Simulation summary

Crystal & Case & Functional & Remark & Result \\
\hline
B atom occupying an Zr site in amorphous Ru₅₀Zr₅₀ & arithmetic mean over sites & PBEsol on r2SCAN geometries & not checked against measurements; a learned potential made the glass; some hops differ from the host atom's; only 1 site gave a value; sites were chosen for an easy hop of the host's atom & binding energy of the solute–V_Zr pair at neighbouring sites (positive = bound) -0.45 eV \\
Ge atom occupying an Zr site in amorphous Ru₅₀Zr₅₀ & arithmetic mean over sites & RPBE on r2SCAN geometries & not checked against measurements; a learned potential made the glass; only 1 site gave a value; sites were chosen for an easy hop of the host's atom & binding energy of the solute–V_Zr pair at neighbouring sites (positive = bound) 0.13 eV; barrier to jump into a neighbouring Zr vacancy 0.21 eV \\